First-principles data

1. zinc-blende InP in F-43m, O on P's site next to a vacancy of In, charge -2, atom: P with 3 In at 2.52 to 2.53 Å, 2.2 Å from the defect: r2SCAN ΔSCF (remark: such values missed their lab check, which had only other elements; one k-point can split like atoms by about 0.3 eV) change in phosphorus 2p binding energy from its perfect-crystal value -1.03 eV, initial-state P 2p binding-energy shift with respect to the pristine crystal -1.01 eV, screening contribution to the P 2p binding-energy shift with respect to the pristine crystal -0.02 eV
2. 4H-SiC in P63mc, F on C's site next to P on Si's site, 4H polytype, charge 0, on the Si site with 4 C at 1.89 to 1.90 Å and the C site with 4 Si at 1.89 Å, atom: P with 3 C at 1.85 to 1.88 Å, part of the defect: r2SCAN ΔSCF (remark: such values missed their lab check, which had only other elements) P 2p core-level shift with respect to P_Si in the +1 charge state -2.53 eV, P 2p BE shift due to initial-state effects, relative to the P-on-Si defect at q = +1 -2.31 eV, final-state contribution to the P 2p core-level shift relative to P on the Si site in charge state +1 -0.22 eV
3. beta-Si₃N₄, O–P defect pair (O_N–P_Si), charge -2, on the N site with 3 Si at 1.73 Å, atom: P with 2 N at 1.79 to 1.80 Å and 1 Si at 2.22 Å, part of the defect: r2SCAN ΔSCF (remark: such values missed their lab check, which had only other elements) P 2p core-level shift with respect to P_Si in the +1 charge state -6.56 eV, P 2p BE shift due to initial-state effects, relative to the P-on-Si defect at q = +1 -6.27 eV, final-state contribution to the P 2p core-level shift relative to P on the Si site in charge state +1 -0.29 eV